Computed values

PbTe₃W (No. 2) / r2SCAN+rVV10 / energy above the convex hull of competing phases 34 meV per atom / N(EF) 0.11 per eV per atom